First-principles data

With r2SCAN+rVV10, we obtain for Co6Sn5Al in Cmmm, no. 65 (cell parameters taken from Co6Ga5Al) a density of states within about 0.4 eV of the Fermi level of 0.749 states/eV per atom.

With MACE-MPA-0 (machine-learned potential), we obtain for auricupride (AuCu3) (sheared by +2.4% between the [001] and [110] axes) an energy relative to the unstrained cell of 1.667 meV/atom and a shear stress of 1.637 GPa.

Calculations on HfSSe in P63mc (+1.5% uniaxial strain along [1-100]) with HSE06 hybrid DFT yield a calculated smallest direct gap of 2.321 eV.

Calculations on VPt8 in I4/mmm with PET-OMat-S (machine-learned potential) yield a lowest optical phonon at the zone centre (negative if imaginary) of 88.73 cm⁻¹.

Calculations on TaZrInAl in P4mm, no. 99 with PET-OMAD-S (machine-learned potential) (remark: without LO-TO splitting) yield a highest zone-center phonon frequency of 319 cm-1.

With PBEsol+U+SOC, we obtain for GdKS2 in R-3m, no. 166 a net magnetic moment of 1.7 μB/atom.

With MS0, we obtain for Ti2Co3Ni2Al3 in P4mm (+4.5% uniaxial strain along [100]) a net magnetic moment of 0.4 μB/atom.

Calculations on Ti7C2N5 in C2/m, no. 12 (at 8 GPa) with r2SCAN meta-GGA yield a volume of 9 Å³/atom.

Calculations on CsInCdCl6 in P312, no. 149 with DD-PBE0 yield a calculated band gap of 6.8 eV.

Calculations on RuNi2Al3 in P-3m1 (+0.75% biaxial strain in the (11-20) plane) with r2SCAN meta-GGA yield a strain normal to the (11-20) plane of -0.569 %.

With PET-MAD-S 1.6 (machine-learned potential), we obtain for GaAl6N4As3 in R3m a bulk modulus of 115 GPa.

With r2SCAN meta-GGA, we obtain for NaTbS2 in R-3m, no. 166 a largest spin moment on one atom of 5.810 μB.